First-principles data

BLYP run on D019 Mn3Ge finished: formation enthalpy = 0.04 eV per atom
HSE run on lacunar spinel Mo4GaS8 (F-43m, no. 216) finished: formation enthalpy = -0.89 eV per atom